Calculated properties

At the PBEsol+D3 level, CaN<sub>6</sub> (P2<sub>1</sub>/m, no. 11) (remark: doubtful) shows a harmonic mean of the directional hole effective masses of 7.369 mₑ.
At the r2SCAN level, LiLuTe<sub>2</sub> (R-3m, no. 166) shows a harmonic mean of the directional hole effective masses of 0.382 mₑ.